Calculated properties

formula  space group  case  method  remark  result
copper diffusion in the Rh lattice  -  -  RPBE  the same calculation in r2SCAN missed its lab check  energy of substitutional Cu relative to the lowest-energy Cu configuration there 0.00 eV; relative energy of the substitutional Cu–vacancy pair on Rh sites, referenced to the most stable Cu state there 1.67 eV
bare α-quartz SiO2(0001), closed by siloxane bridges  -  etch step (*O)2SiF2 + HF(g) + HF(g) → (*O)SiF3 + *OH + HF(g) (HF breaking the Si-O back bond, with a second HF as the proton's relay; once the site has reacted with 2 HF), 1.44 nm² cell  rev-vdW-DF2//r²SCAN+rVV10  not checked against measurements  pre-reaction coadsorption energy of the two molecules (negative values indicate binding) -0.73 eV; energy of the separated products relative to the separated reactants -0.32 eV; energy of the separated products relative to the separated reactants for the best site found -0.55 eV; energy of reaction from infinitely separated reactants to surface-bound products prior to desorption -0.64 eV
4H-SiC  -  defect pair of interstitial oxygen and a silicon-on-carbon antisite, 4H polytype, charge -1, spin 1/2, on the hexagonal site of C, about Cs symmetry, nucleus: Si with 1 O at 1.82 Å and 4 Si at 2.15 to 2.24 Å, part of the defect and with the most spin  HSE06  this charge is never the stable one; the isotropic part lacks core polarization  ²⁹Si principal hyperfine coupling constant (smallest in magnitude) -48.7 MHz; ²⁹Si A-tensor principal component of second-largest magnitude -55.5 MHz; ²⁹Si A-tensor eigenvalue of greatest magnitude -107 MHz
adlayer of IrCp on Ir(100)  -  lateral cell area: 1.86 nm²  optB88-vdW//rev-vdW-DF2  not checked against measurements  integral formation energy per adsorbate at 0.5 nm⁻², Ir(s)/CH₄(g)/H₂(g) references 3.84 eV; integral formation energy per adsorbate at 1.1 nm⁻², Ir(s)/CH₄(g)/H₂(g) references 3.90 eV; integral formation energy per adsorbate at 1.6 nm⁻², Ir(s)/CH₄(g)/H₂(g) references 3.95 eV; integral formation energy per adsorbate at 2.1 nm⁻², Ir(s)/CH₄(g)/H₂(g) references 3.97 eV; integral formation energy per adsorbate at 2.7 nm⁻², Ir(s)/CH₄(g)/H₂(g) references 4.02 eV; integral formation energy per adsorbate at 3.2 nm⁻², Ir(s)/CH₄(g)/H₂(g) references 4.28 eV
gas-phase ion-pair formation e⁻ + NbCl4(OSiMe3) → NbCl4⁻ + OSiMe3⁺ (rearranged) + e⁻  -  -  ωB97M-V//ωB97X-D3(BJ)  not checked against measurements  0 K thermochemical threshold energy 7.22 eV
amorphous indium-gallium oxide (2:1 In:Ga)  -  In atom (bonded to 6 O; 2.51 Å from the defect) at interstitial H (charge -1; as a hydroxyl; nearest metals Ga at 2.3 Å, In at 2.4 Å, In at 2.5 Å, In at 2.7 Å and In at 2.8 Å)  LAK on r²SCAN geometries  such values missed their lab check, which had only other elements; a learned potential made the glass; it may ionize in a larger cell; metals trap two of the electrons, and in HSE06 such forms are almost never as stable as charge +1  indium-115 quadrupolar coupling C_Q 248 MHz
amorphous gallium-zinc oxide (2:1 Ga:Zn)  -  Ga atom (bonded to 4 O; 3.52 Å from the defect) at an O vacancy (charge 0; the missing O was bonded to 2 Ga and 2 Zn; nearest metals Zn at 1.6 Å, Zn at 1.6 Å, Ga at 1.9 Å, Ga at 2.5 Å and Ga at 3.5 Å)  r2SCAN  not checked against measurements; a learned potential made the glass; with the core hole its sign may differ  ΔE_B(Ga 1s, initial state) with respect to the pristine-film Ga average -0.08 eV; defect-induced initial-state shift in the Ga 1s binding energy of the same atom 0.15 eV
monoclinic HfO₂  -  defect pair of interstitial lithium and hafnium-site silicon, charge -1, atom: O with 1 Si at 1.71 Å and 2 Hf at 2.06 to 2.12 Å, 1.7 Å from the defect  HSE06 ΔSCF on r²SCAN geometries  such values missed their lab check  O 1s core-level shift relative to the same site in the perfect crystal 0.34 eV; ΔE_B(O 1s) relative to the perfect-crystal O site average 0.08 eV
amorphous indium-zinc oxide (5:1 In:Zn)  -  O atom (bonded to 4 In; 2.83 Å from the defect) at interstitial H (charge -1; as H on metal; nearest metals In at 1.9 Å, In at 2.0 Å, Zn at 2.7 Å, In at 2.9 Å and In at 3.5 Å)  LAK on r²SCAN geometries  such values missed their lab check; a learned potential made the glass; usually not the lowest form at this charge; includes a lasting rearrangement of the glass  ¹⁷O quadrupolar coupling constant C_Q 2.99 MHz
α-quartz GeO₂  #152  germanium-site cobalt  DD-RSH-CAM  this charge state isn't settled  nearest-neighbor Co-O distance (charge state +4) 1.95 angstrom; Co dopant offset from the lattice site at q = +4 1.92 angstrom; nearest-neighbor Co-O distance (charge state +3) 1.73 angstrom; Co dopant offset from the lattice site at q = +3 1.97 angstrom; nearest-neighbor Co-O distance (charge state 0) 1.73 angstrom; Co dopant offset from the lattice site at q = 0 0.02 angstrom
InGaAs₂  -  PKA on the Ga sublattice, CuAu-type ordered zincblende, As_4 first-neighbour shell, 144 atoms, T = 0 K, direction about 3° from [-1-1-1] and 68° to the closest bond, passing 2.2 Å from the In atom 3.5 Å ahead  r²SCAN molecular dynamics  not checked against measurements; from the kinematics of one head-on collision with a free atom  lowest Xe ion impact energy that can deliver the threshold recoil for any residual damage 7.99 eV; electron beam energy threshold for any lasting displacement damage 193 keV
V_Si close to the interface between pseudomorphic Ge and Si(001)  -  0.7 Å into the Si from interface 1, at a site bonded to 2 Ge + 2 Si  HSE06  one site in one model; one charge is only metastable; a nearby site is lower; a lower state of another sort isn't counted; this method missed its lab check  E_t − E_v (0/-1), Ge -0.15 eV; CTL (0/-1) depth below the Ge CBM 0.60 eV; E_t − E_v (0/-1), Si 0.81 eV; CTL (0/-1) depth below the Si CBM 0.31 eV; E_t − E_v (-1/-2), Ge 0.17 eV; CTL (-1/-2) depth below the Ge CBM 0.27 eV
hydroxyl-covered hexagonal La₂O₃(0001) bearing 10.0 OH groups per square nanometer  -  Al atom (in AlCl; bonded to Cl, and to 3 O of the surface) of the adsorbed product of the step O-H* + O-AlMeCl* → (O)2AlCl* + CH4 (earlier: AlMe2Cl monomer binds at O-H and loses Me as CH4), adsorption density 0.83 nm⁻²  r²SCAN on r²SCAN+rVV10 geometries  one of several forms of this termination; the surface is metastable, as it has a lower form; the product may have lower forms; a little less sure, as it converged slowly  final-state partial charge on Al from Bader analysis, including the charge of the core hole 2.80 e; increase in the adsorbate's Bader electron population with the core hole (an overestimate of the charge transfer) 0.44
MgF2(110)  -  ligand transfer F* + SiCl(CH3)3 → Cl* + SiF(CH3)3, which hands Cl to a top Mg atom (originally bonded to 5 F), 1.58 nm² cell  r²SCAN+rVV10  -  Bader charge of the reacting Mg atom at the transition state 1.79 e; Bader charge of the reacting F atom at the transition state -0.89 e; Bader charge of the reacting Si atom at the transition state 2.90 e; Bader charge of the reacting Cl atom at the transition state -0.78 e
sinoite (Si₂N₂O)  -  oxygen-on-nitrogen antisite, overall spin moment 0 μB when the defect charge is -1, 1 μB when it is -2, metastable arrangement when it is -1  r2SCAN  one charge is never the lowest (negative U); from an extrapolated curve; such values missed their lab check  ΔE_rel at q = -2, initial geometry q = -1 2.03 eV; Huang–Rhys factor in charge state -2, starting from the geometry of charge state -1 59
Ge  -  defect pair of sulfur on a lattice site and bismuth on a lattice site, at the measured lattice, charge -1, atom: S with 3 Ge at 2.27 to 2.84 Å, part of the defect  HSE06 ΔSCF on r²SCAN geometries  such values missed their lab check, which had only other elements; one k-point can split like atoms by about 0.3 eV  S 2p core-level binding energy shift relative to substitutional S on the Ge site in charge state 0 -1.04 eV
pristine Pd(111)  -  C atom (bonded to 3 F and C; one of 2 alike) of intact adsorbed hexafluoroacetylacetone (enol), adsorption density 0.95 nm⁻²  r²SCAN ΔSCF on r²SCAN+rVV10 geometries  not checked against measurements  core-level C 1s binding-energy shift (relative to C bonded to 3 F and C in gaseous Hhfac, a mean over 2 such atoms, after adding the adsorbate-free surface's work function) -2.49 eV; initial-state part of the C 1s shift (relative to C bonded to 3 F and C in gaseous Hhfac, a mean over 2 such atoms, after adding the adsorbate-free surface's work function) -0.17 eV; final-state (screening) part of the C 1s shift (relative to C bonded to 3 F and C in gaseous Hhfac, a mean over 2 such atoms, after adding the adsorbate-free surface's work function) -2.32 eV
N_O + H near the interface of amorphous SiO₂ on amorphous InGaZnO₄  -  a-InGaZnO₄ side of interface 1, d = 1.3 Å  HISS  one site in one model; the passivant doesn't stay bonded at the defect; its depth differs with its charge; not checked against measurements  E_bind of H (isolated-atom reference, positive = stable against loss of the atom), same charge +1 with and without the atom 5.29 eV
reaction Ru(dmbd)(CO)3* → Ru(CO)3* + dmbd* on Ru(10-15) precovered with 11.8 H per nm²  -  1.69 nm² cell, dmbd: 2,3-dimethylbutadiene  RPBE//rev-vdW-DF2  DFT didn't follow the whole path  saddle-point energy with respect to the gaseous reactant 1.37 eV
C  Fd-3m  vanadium (V, which isn't a vacancy) on C's site, charge 0, spin 1/2, about D2d symmetry, nucleus: C with 4 C at 1.53 to 1.55 Å, 4.37 Å from the atom with the most spin, mean of 8 alike  DD-PBE0 on HSE06 geometries  -  isotropic ¹³C hyperfine coupling constant 0.83 MHz; ¹³C anisotropic hyperfine parameter b (A∥ = a + 2b) 0.23 MHz; integrated spin magnetization in the atom's Voronoi volume 0.000 electrons
NH₂/NH-terminated β-Si₃N₄(0001) (6.0 and 6.0 nm⁻², respectively)  -  reaction N-Zr(C5H5)(NH2)2* + NH3 → N-Zr(NH2)3* + CpH (co-reactant's ligand exchange; following N-H* + ZrCp(NMe2)3 → N-Zr(C5H5)(NMe2)2* + HNMe2 and then N-Zr(C5H5)(NMe2)2* + NH3 → N-Zr(C5H5)(NH2)(NMe2)* + HNMe2 and then N-Zr(C5H5)(NH2)(NMe2)* + NH3 → N-Zr(C5H5)(NH2)2* + HNMe2; the grafted Zr is bonded to one NH of the surface), lateral cell size 1.50 nm²  transition-state theory on HSE06-D3(BJ)//r²SCAN+rVV10 with a ωB97M-V cluster correction  r2SCAN+rVV10 missed its lab check on barriers; a higher saddle may lie on the way  log_10 r for barrier crossing from the gas phase (r in s⁻¹ per unoccupied site, p = 1 Torr, T = 100 °C) -16.7; log_10 r for barrier crossing from the gas phase (r in s⁻¹ per unoccupied site, p = 1 Torr, T = 200 °C) -12.5; log_10 r for barrier crossing from the gas phase (r in s⁻¹ per unoccupied site, p = 1 Torr, T = 300 °C) -9.8; log_10 r for barrier crossing from the gas phase (r in s⁻¹ per unoccupied site, p = 1 Torr, T = 400 °C) -7.9; log10(k_f/s⁻¹) at 100 °C starting from the adsorbed pre-reaction complex -13.9; log10(k_f/s⁻¹) at 200 °C starting from the adsorbed pre-reaction complex -7.9
aqueous conversion of [Ce(H2PO4)2(H2O)7]²⁺ (tricapped trigonal prismatic, singlet, ligand bound by 2 phosphoryl O, protonated at phosphoryl O ×4) to [Ce(H2PO4)(H3PO4)(OH)(H2O)5]²⁺ (dodecahedral, singlet, ligand bound by 2 phosphoryl O, protonated at phosphoryl O ×5)  -  balanced by liquid water; ligand, in any protonation state: phosphate  r²SCAN-D4/SMD//B3LYP-D4 with no outer waters  not checked against measurements  standard free energy change ΔG° at 25 °C -2.1 kJ/mol
amorphous indium-zinc oxide (2:1 In:Zn)  -  O atom (bonded to 4 In at 2.17 to 2.41 Å), sample 8, generated by quenching, no defect introduced  LAK on r²SCAN geometries  such values missed their lab check; a learned potential made the glass; the sign means little, as η is near 1  ¹⁷O quadrupolar coupling constant C_Q 1.91 MHz
As on Ga's site near the interface of HfO2 on GaAs(110)  -  7.1 Å into the GaAs from interface 2, the lower (110) face of GaAs against HfO2, at a site bonded to 4 As  HISS  one site in one model; the same calculation in HSE06 missed its lab check  (+2/+1) charge transition level above the VBM of GaAs 0.58 eV; (+1/0) charge transition level above the VBM of GaAs 0.98 eV